* CdAl4O7 in C2/c, +2.4% axial strain along [100] at fixed cross-section: WC (remark: doubtful) directional harmonic mean hole mass ⟨1/m_h*⟩⁻¹ 1.498 m₀